{"compound": "Cs2P3", "space_group": "Fmmm, orthorhombic", "method": "HSE06 hybrid DFT", "theoretical bandgap energy [eV]": 1.37}
{"compound": "Pb3MgNb2O9", "space_group": "P-3m1, trigonal", "method": "r2SCAN meta-GGA", "net spin moment [μB per atom]": 0.00}
{"compound": "Ta2Ga6SnC", "space_group": "R-3m, rhombohedral", "method": "DFT (PBEsol)", "theoretical bandgap energy [eV]": 0.00}
{"compound": "LiBTe2", "space_group": "I-42d, tetragonal", "method": "r2SCAN+rVV10", "remark": "without LO-TO splitting", "maximum zone-center phonon frequency (no LO-TO splitting) [cm⁻¹]": 545}